Calculated properties

crystal	system	functional	remark	result
pristine Nb(110)	ordered monolayer of the phosphonic acid C8H19O3P (R-PO(OH)2 → RPO3H* + ½ H2, R = octyl), 4.34 molecules/nm², 1 per cell	rev-vdW-DF2	-	no. of gauche bonds in tails 0 per cell; mean molecule–substrate bond count 4 per molecule; average distance from the adsorbate's O to the surface Nb atoms it is bonded to 2.32 angstrom
rutile SnO₂, clean (110) surface	ordered monolayer of the alcohol C10H5F17O (R-OH → RO* + H*, R = 1H,1H,2H,2H-perfluorodecyl, H* on a surface anion), 1.86 molecules/nm², 2 per cell	rev-vdW-DF2	sensitive to the slab's thickness	no. of gauche bonds in tails 0 per cell; mean molecule–substrate bond count 1 per molecule; average distance from the adsorbate's O to the surface Sn atoms it is bonded to 2.04 angstrom
bare tetragonal SrTiO3(001), SrO-ended	ordered monolayer of the phosphonic acid C8H19O3P (R-PO(OH)2 → RPO3H* + H*, R = octyl, H* on a surface anion), 3.3 molecules/nm², 1 per cell	rev-vdW-DF2	-	no. of gauche bonds in tails 0 per cell; mean molecule–substrate bond count 2 per molecule; average distance from the adsorbate's O to the surface Sr atoms it is bonded to 2.48 angstrom
bare w-ZnO(101̄0)	ordered monolayer of the thiol C11H22S (R-SH → RS* + H*, R = undec-10-enyl, H* on a surface anion), 2.98 molecules/nm², 1 per cell	rev-vdW-DF2	-	no. of gauche bonds in tails 0 per cell; mean molecule–substrate bond count 2 per molecule; average distance from the adsorbate's S to the surface Zn atoms it is bonded to 2.42 angstrom
pristine Co(0001)	ordered monolayer of the phosphonic acid C10H6F17O3P (R-PO(OH)2 → RPO3H* + ½ H2, R = 1H,1H,2H,2H-perfluorodecyl), 3.17 molecules/nm², 1 per cell	rev-vdW-DF2	-	no. of gauche bonds in tails 0 per cell; mean molecule–substrate bond count 2 per molecule; average distance from the adsorbate's O to the surface Co atoms it is bonded to 2.01 angstrom
pristine RuAl(110)	ordered monolayer of the phosphonic acid C12H27O3P (R-PO(OH)2 → RPO3H* + ½ H2, R = dodecyl), 3.99 molecules/nm², 1 per cell	rev-vdW-DF2	r2SCAN+rVV10's magnetism here may be an artefact	no. of gauche bonds in tails 0 per cell; mean molecule–substrate bond count 2 per molecule; average distance from the adsorbate's O to the surface Al atoms it is bonded to 1.90 angstrom
pristine Ag(111)	ordered monolayer of the sulfonic acid C10H5F17O3S (R-SO3H → RSO3* + ½ H2, R = 1H,1H,2H,2H-perfluorodecyl), 2.78 molecules/nm², 1 per cell	rev-vdW-DF2	-	no. of gauche bonds in tails 0 per cell; mean molecule–substrate bond count 3 per molecule; average distance from the adsorbate's O to the surface Ag atoms it is bonded to 2.37 angstrom
pristine Pd(111)	ordered monolayer of the carboxylic acid C5H10O2 (R-COOH → RCOO* + ½ H2, R = butyl), 5.09 molecules/nm², 1 per cell	rev-vdW-DF2	r2SCAN+rVV10's magnetism here may be an artefact	no. of gauche bonds in tails 0 per cell; mean molecule–substrate bond count 2 per molecule; average distance from the adsorbate's O to the surface Pd atoms it is bonded to 2.09 angstrom
bare Pt(111)	ordered monolayer of the thiol C11H24OS (R-SH → RS* + ½ H2, R = 11-hydroxyundecyl), 3.75 molecules per nm², 1 per cell	rev-vdW-DF2	-	no. of gauche bonds in tails 0 per cell; mean molecule–substrate bond count 3 per molecule; average distance from the adsorbate's S to the surface Pt atoms it is bonded to 2.52 angstrom
bare Rh(111)	ordered monolayer of the alcohol C8H18O (R-OH → RO* + ½ H2, R = octyl), 5.36 molecules per nm², 1 per cell	rev-vdW-DF2	-	no. of gauche bonds in tails 0 per cell; mean molecule–substrate bond count 2 per molecule; average distance from the adsorbate's O to the surface Rh atoms it is bonded to 2.12 angstrom
pristine NiAl(110)	ordered monolayer of the alcohol C12H26O (R-OH → RO* + ½ H2, R = dodecyl), 3.46 molecules/nm², 2 per cell	rev-vdW-DF2	-	no. of gauche bonds in tails 0 per cell; mean molecule–substrate bond count 2.5 per molecule; average distance from the adsorbate's O to the surface Al atoms it is bonded to 1.95 angstrom; O(molecule)–Ni(surface) bond length 2.25 angstrom
bare Ni(111)	ordered monolayer of the thiol C12H23F3S (R-SH → RS* + ½ H2, R = 12,12,12-trifluorododecyl), 4.81 molecules per nm², 1 per cell	rev-vdW-DF2	-	no. of gauche bonds in tails 0 per cell; mean molecule–substrate bond count 3 per molecule; average distance from the adsorbate's S to the surface Ni atoms it is bonded to 2.24 angstrom
pristine TiN(100)	ordered monolayer of the amine C10H6F17N (R-NH2 → RNH2*, R = 1H,1H,2H,2H-perfluorodecyl), 3.2 molecules/nm², 2 per cell	rev-vdW-DF2	-	no. of gauche bonds in tails 1 per cell; mean molecule–substrate bond count 1 per molecule; average distance from the adsorbate's N to the surface Ti atoms it is bonded to 2.35 angstrom
pristine AlN(101̄0)	ordered monolayer of the sulfonic acid C10H5F17O3S (R-SO3H → RSO3* + H*, R = 1H,1H,2H,2H-perfluorodecyl, H* on a surface anion), 2.59 molecules/nm², 2 per cell	rev-vdW-DF2	-	no. of gauche bonds in tails 2 per cell; mean molecule–substrate bond count 2 per molecule; average distance from the adsorbate's O to the surface Al atoms it is bonded to 1.87 angstrom
H-terminated Ge(111) (one H per surface Ge atom)	ordered monolayer of the alkyne C10H18 (Ge-H* + R-C≡CH → Ge-CH=CHR*, R = octyl), 4.81 molecules/nm², 2 per cell	rev-vdW-DF2	-	no. of gauche bonds in tails 0 per cell; mean molecule–substrate bond count 1 per molecule; average distance from the adsorbate's C to the surface Ge atoms it is bonded to 1.96 angstrom
uncoated beta-Mo₂N(001)	ordered monolayer of the carboxylic acid C9H18O2 (R-COOH → RCOO* + ½ H2, R = octyl), 3.69 molecules/nm², 2 per cell	rev-vdW-DF2	r2SCAN+rVV10's magnetism here may be an artefact	no. of gauche bonds in tails 0 per cell; mean molecule–substrate bond count 2 per molecule; average distance from the adsorbate's O to the surface Mo atoms it is bonded to 2.12 angstrom
H-terminated Si(110) (one H per surface Si atom)	ordered monolayer of the alkene C20H40 (Si-H* + R-CH=CH2 → Si-CH2CH2R*, R = octadecyl), 3.19 molecules/nm², 2 per cell	rev-vdW-DF2	-	no. of gauche bonds in tails 0 per cell; mean molecule–substrate bond count 1 per molecule; average distance from the adsorbate's C to the surface Si atoms it is bonded to 1.92 angstrom
pristine MgO(100)	ordered monolayer of the thiol C4H10S (R-SH → RS* + H*, R = butyl, H* on a surface anion), 4.55 molecules/nm², 2 per cell	rev-vdW-DF2	protons moved, so the layer isn't quite the equation's product	no. of gauche bonds in tails 0 per cell; mean molecule–substrate bond count 1 per molecule; average distance from the adsorbate's S to the surface Mg atoms it is bonded to 2.71 angstrom
bare Al(111)	ordered monolayer of the alkyne C20H38 (R-C≡CH → RCC* + ½ H2, R = octadecyl), 4.84 molecules per nm², 1 per cell	rev-vdW-DF2	-	no. of gauche bonds in tails 0 per cell; mean molecule–substrate bond count 2 per molecule; average distance from the adsorbate's C to the surface Al atoms it is bonded to 2.17 angstrom
pristine RuO₂(110)	ordered monolayer of the phosphonic acid C4H11O3P (R-PO(OH)2 → RPO3H* + H*, R = butyl, H* on a surface anion), 2.55 molecules/nm², 1 per cell	rev-vdW-DF2	r2SCAN+rVV10's magnetism here may be an artefact; without spin, though the layer may be magnetic	no. of gauche bonds in tails 0 per cell; mean molecule–substrate bond count 2 per molecule; average distance from the adsorbate's O to the surface Ru atoms it is bonded to 2.09 angstrom
rutile GeO₂, clean (110) surface	ordered monolayer of the amine C10H6F17N (R-NH2 → RNH2*, R = 1H,1H,2H,2H-perfluorodecyl), 2.24 molecules/nm², 2 per cell	rev-vdW-DF2	sensitive to the slab's thickness	no. of gauche bonds in tails 0 per cell; mean molecule–substrate bond count 1 per molecule; average distance from the adsorbate's N to the surface Ge atoms it is bonded to 2.10 angstrom
pristine GaN(101̄0)	ordered monolayer of the amine C8H19N (R-NH2 → RNH2*, R = octyl), 4.06 molecules/nm², 2 per cell	rev-vdW-DF2	protons moved, so the layer isn't quite the equation's product	no. of gauche bonds in tails 0 per cell; mean molecule–substrate bond count 1 per molecule; average distance from the adsorbate's N to the surface Ga atoms it is bonded to 1.98 angstrom
bare Ta(110)	ordered monolayer of the amine C18H39N (R-NH2 → RNH2*, R = octadecyl), 3.72 molecules per nm², 2 per cell	rev-vdW-DF2	-	no. of gauche bonds in tails 0 per cell; mean molecule–substrate bond count 1 per molecule; average distance from the adsorbate's N to the surface Ta atoms it is bonded to 2.33 angstrom
bare β-Ga2O3(010)	ordered monolayer of the alcohol C18H38O (R-OH → RO* + H*, R = octadecyl, H* on a surface anion), 2.91 molecules per nm², 2 per cell	rev-vdW-DF2	-	no. of gauche bonds in tails 0 per cell; mean molecule–substrate bond count 1.5 per molecule; average distance from the adsorbate's O to the surface Ga atoms it is bonded to 1.94 angstrom